First-principles data

Q: What does r2SCAN + harmonic transition-state theory give for diffusion of interstitial I in Mo (Im-3m) (remark: not checked against measurements; the small cell strains the interstitial, raising its energy; the small cell strains the saddle, raising its energy; most of the impurity would be trapped at vacancies, so a measured diffusivity would be lower)?
A: The log10 of the diffusion coefficient in m²/s at 100 °C is -15.3, the log10 of the diffusion coefficient in m²/s at 400 °C is -12.1, the log10 of the diffusion coefficient in m²/s at 800 °C is -10.5, the effective activation energy of diffusivity, −kB d(ln D)/d(1/T), at 400 °C is 0.55 eV and the log₁₀[D₀/(m² s⁻¹)] at 400 °C is -8.0.

Task: estimate the r2SCAN + harmonic transition-state theory result for Cl migration by the interstitial mechanism in Hf (P63/mmc) (in the fastest direction, within the (001) plane) (remark: not checked against measurements).
Answer: log10 of the diffusion coefficient in m²/s at 100 °C -34.0, log10 of the diffusion coefficient in m²/s at 400 °C -21.5, log10 of the diffusion coefficient in m²/s at 800 °C -15.6, effective activation energy of diffusivity, −kB d(ln D)/d(1/T), at 400 °C 2.09 eV and log₁₀[D₀/(m² s⁻¹)] at 400 °C -5.8

Q: What does RPBE + harmonic transition-state theory on rescaled r2SCAN geometries and vibrations give for Cl migration by the interstitial mechanism in Nb2N (P-31m) (at rest Cl takes a site of N and pushes that atom out, in the slowest direction, along [001]) (remark: not checked against measurements; the lowest interstitial has a host atom off its site, which may take a high barrier to reach; in the undisturbed crystal it would dissolve less, bind to vacancies more strongly and perhaps move faster; the small cell strains the saddle, raising its energy; most of the impurity would be trapped at vacancies, so a measured diffusivity would be lower; reaching this path from the most stable site may cost more)?
A: The log10 of the diffusion coefficient in m²/s at 100 °C is -41.1, the log10 of the diffusion coefficient in m²/s at 400 °C is -25.8, the log10 of the diffusion coefficient in m²/s at 800 °C is -18.7, the effective activation energy of diffusivity, −kB d(ln D)/d(1/T), at 400 °C is 2.54 eV and the log₁₀[D₀/(m² s⁻¹)] at 400 °C is -6.7.

Q: What does PBEsol + harmonic transition-state theory on rescaled r2SCAN geometries and vibrations give for diffusion of interstitial F in CNTi2 (I41/amd) (F on the N site with that atom kicked out in the ground state, along the fastest diffusion direction, [001]) (remark: not checked against measurements; the lowest interstitial has a host atom off its site, which may take a high barrier to reach; in the undisturbed crystal it would dissolve less, bind to vacancies much more strongly and perhaps move faster; most of the impurity would be trapped at vacancies, so a measured diffusivity would be lower; reaching this path from the most stable site may cost more)?
A: The log10 of the diffusion coefficient in m²/s at 100 °C is -44.1, the log10 of the diffusion coefficient in m²/s at 400 °C is -27.7, the log10 of the diffusion coefficient in m²/s at 800 °C is -20.1, the effective activation energy of diffusivity, −kB d(ln D)/d(1/T), at 400 °C is 2.72 eV and the log₁₀[D₀/(m² s⁻¹)] at 400 °C is -7.3.

Task: estimate the r2SCAN + harmonic transition-state theory result for diffusion of interstitial Ar in RhSi (Pnma) (resting configuration: Ar substituting for Si, displaced Si atom pushed off its site, minimum-diffusivity direction [100]) (remark: not checked against measurements; the small cell strains the interstitial, raising its energy; the small cell strains the saddle, raising its energy; one saddle of the network is mostly a move of host atoms, with an assumed prefactor; a lower path may have been missed; most of the impurity would be trapped at vacancies, so a measured diffusivity would be lower).
Answer: log10 of the diffusion coefficient in m²/s at 100 °C -29.4, log10 of the diffusion coefficient in m²/s at 400 °C -19.1, log10 of the diffusion coefficient in m²/s at 800 °C -14.3, effective activation energy of diffusivity, −kB d(ln D)/d(1/T), at 400 °C 1.71 eV and log₁₀[D₀/(m² s⁻¹)] at 400 °C -6.3

Task: estimate the PBEsol + harmonic transition-state theory on rescaled r2SCAN geometries and vibrations result for a single O atom inserted into amorphous Cu50Zr50 (averaged over structural models, excluding tunneling) (remark: not checked against measurements; a site's energy may be too low, if the glass itself settled; a most stable site has a host atom moved to another place, and a lower one may have been missed; for H in metallic glasses such barriers are mostly above the measured ones; a learned potential made the glass; may be off by several orders of magnitude).
Answer: log10 of the diffusion coefficient in m²/s at 25 °C -39.0, log10 of the diffusion coefficient in m²/s at 100 °C -32.5 and log10 of the diffusion coefficient in m²/s at 400 °C -21.0

Task: estimate the r2SCAN+rVV10 + harmonic transition-state theory on rescaled r2SCAN geometries and vibrations result for diffusion of interstitial Cl in Si2Zr (Cmcm) (Cl on the Si site with that atom kicked out in the ground state, along the fastest diffusion direction, [100]) (remark: not checked against measurements; one saddle of the network is mostly a move of host atoms, with an assumed prefactor; most of the impurity would be trapped at vacancies, so a measured diffusivity would be lower; reaching this path from the most stable site may cost more).
Answer: log10 of the diffusion coefficient in m²/s at 100 °C -22.9, log10 of the diffusion coefficient in m²/s at 400 °C -15.8, log10 of the diffusion coefficient in m²/s at 800 °C -12.6, effective activation energy of diffusivity, −kB d(ln D)/d(1/T), at 400 °C 1.17 eV and log₁₀[D₀/(m² s⁻¹)] at 400 °C -7.1

Task: estimate the r2SCAN + harmonic transition-state theory result for a single He atom inserted into amorphous Ta36Si14N50 (averaged over structural models, excluding tunneling) (remark: not checked against measurements; a cell of the glass isn't fully settled; the settled glass's own saddles weren't calculated, which makes the barrier unsure; the glass itself settled at a site, which makes this unsure; a most stable site has a host atom moved to another place, and a lower one may have been missed; for H in metallic glasses such barriers are mostly above the measured ones; a learned potential made the glass; may be off by several orders of magnitude).
Answer: log10 of the diffusion coefficient in m²/s at 25 °C -51.3, log10 of the diffusion coefficient in m²/s at 100 °C -42.3 and log10 of the diffusion coefficient in m²/s at 400 °C -26.4